rhombohedral perovskite LAO, Sc_Al
functional: r2SCAN
remark: this charge state isn't settled
closest scandium–oxygen distance, charge state +1: 2.01 Å
off-center displacement of Sc (charge state +1): 0.01 Å